DFT results

Si₃H₈_ads + I_ads → SiH₃SiH₂SiH₂_ads + HI_ads on the Si termination of hexagonal MoSi₂(101̄1) by RPBE//rev-vdW-DF2 (remark: the surface itself rearranges; the barrier may be too low, as DFT didn't follow the whole path) -> activation barrier from reactants adsorbed at infinite separation 1.55 eV
reaction Ir(EtCp)(chd)* + O* → Ir(cyclo[CH2CHCHCHCHCH])(EtCp)* + OH* on Ir(111) precovered with 5.0 O per nm², 1.61 nm² cell, chd: 1,3-cyclohexadiene by RPBE//rev-vdW-DF2 (remark: an adsorbed state may be short-lived) -> activation barrier from reactants adsorbed at infinite separation 1.02 eV
surface reaction BF* + H* → HF* + B* on the Rh(100) surface by rev-vdW-DF2 (remark: this method missed its lab check) -> activation barrier from reactants adsorbed at infinite separation 2.00 eV
reaction Ru(cymene)(chd)* + O* → Ru(cyclo[C(CH(CH3)2)CHCHC(CH2)CHCH])(chd)* + OH* on Ru(0001) precovered with 7.5 O per nm², 1.59 nm² cell, chd: 1,3-cyclohexadiene, cymene: p-cymene by optB88-vdW//rev-vdW-DF2 (remark: the same calculation in rev-vdW-DF2 missed its lab check on clean surfaces' barriers; includes a transfer of charge that depends on the cell, and is probably overstated) -> activation barrier from reactants adsorbed at infinite separation 1.60 eV
reaction MoO(acac)2(OH)* + H* → MoO(acac)2* + H2O* on Mo(111), acac: acetylacetonate by r²SCAN+rVV10//rev-vdW-DF2 (remark: the same calculation in rev-vdW-DF2 missed its lab check; close to its periodic image, so may depend on the cell's size; the barrier may be far too high, as the path may not begin at the reactant's lowest pose; only an estimate, as no saddle converged) -> activation barrier from reactants adsorbed at infinite separation 2.99 eV
the reaction ZrF4* + AlCl2* → AlCl2F* + ZrF3* on Al-terminated D023-ZrAl3(110) by RPBE//rev-vdW-DF2 -> activation barrier from reactants adsorbed at infinite separation 0.68 eV
surface reaction Al(N(CH₃)₂)3(ads) + RuCl₂(CO)₃(ads) → Al(N(CH₃)₂)3Cl(ads) + RuCl(CO)₃(ads) on Al/Ru-terminated RuAl(110) by optB88-vdW//rev-vdW-DF2 (remark: the same calculation in rev-vdW-DF2 missed its lab check; the saddle is only one stage's, and another may be higher; a much lower path may exist; DFT didn't follow the whole path) -> activation barrier from reactants adsorbed at infinite separation 2.85 eV
reaction HfCp2N* + H* → HfCpN* + CpH* on Hf/N-terminated HfN(100) by rev-vdW-DF2 (remark: this method missed its lab check; an adsorbate's ring lies on the surface, and has nearly left its metal; the saddle is only one stage's, and another may be higher; the barrier may be far too high, as the path may not begin at the reactant's lowest pose; DFT didn't follow the whole path) -> activation barrier from reactants adsorbed at infinite separation 2.13 eV